DFT results

When the breakup of the free negative ion GeClBr⁻ into GeCl⁻ and Br fragments is calculated with ωB97M-V//ωB97X-D3(BJ) (remark: not checked against measurements), the fragmentation energy at 0 K is 3.68 eV.
When a Ga atom (bonded to 4 O; 2.93 Å from the defect) at interstitial H (charge -1; as H on metal; nearest metals In at 1.8 Å, In at 2.2 Å, Ga at 2.9 Å, In at 3.0 Å and Zn at 3.7 Å) in amorphous 3:1:1 indium-gallium-zinc oxide is calculated with DFT (r2SCAN) (remark: such values missed their lab check; a learned potential made the glass; usually not the lowest form at this charge; includes a lasting rearrangement of the glass), the ⁷¹Ga quadrupolar coupling constant C_Q is -24.2 MHz and the quadrupolar asymmetry parameter η<sub>Q</sub> is 0.74.